MS2 predicts that a sheet of WReS4 (+0.5% equibiaxial in-plane strain) has a theoretical band gap of 0.0 eV.
HSE06 predicts that PtPb3P2 [P1, No. 1] has a theoretical band gap of 0.0 eV.
HSE06 predicts that AsSbSeTe2 [R3m, No. 160] (remark: doubtful: the step to a band edge, which was taken from another method's bands, may not hold here) has a theoretical band gap of 0.4 eV.
AM05 gives MgHg3Ge2Se8 [C2, No. 5] ((001) in-plane biaxial strain of +0.8%) a theoretical band gap of 0.5 eV.
HSE06@PBE predicts that Cs4ClBr3 [Cmmm, No. 65] ((001) in-plane biaxial strain of -1%) has a theoretical band gap of 5.5 eV.
HSE06@PBE predicts that AlBNP [P-6m2, No. 187] ((0001) in-plane biaxial strain of +1.5%) has a theoretical band gap of 1.3 eV.
GW (G₀W₀@LDA) predicts that SnSiO4 [Cmmm] (+3% biaxial strain in the (001) plane) has a theoretical band gap of 3.7 eV.
PBE+D4 gives AgBiCl4 [C2/m, No. 12] a theoretical band gap of 1.7 eV.
PBEsol gives MoRu2Al [Fm-3m, No. 225] a theoretical band gap of 0.0 eV.
r2SCAN gives Ni3CuAl4 [R-3m, No. 166] a theoretical band gap of 0.0 eV.
GW (G₀W₀@PBEsol) predicts that TiSiC2 [P3m1, No. 156] has a theoretical band gap of 1.7 eV.
GW (G₀W₀@PBE) gives thortveitite (Sc2Si2O7) [C2/m, No. 12] a theoretical band gap of 7.2 eV.